Calculations on a Ga–Zn defect pair (GaSi–ZnSi) in diamond cubic Si (charge 0, spin 1/2, about Cs symmetry, nucleus: Si with 3 Si at 2.34 to 2.37 Å and 1 Ga at 2.38 Å, 4.53 Å from the atom with the most spin, mean of 2 alike) with r²SCAN on HSE06 geometries (remark: probably depends on the cell's size) yield a net spin within the atom's Voronoi cell of 0.018 electrons.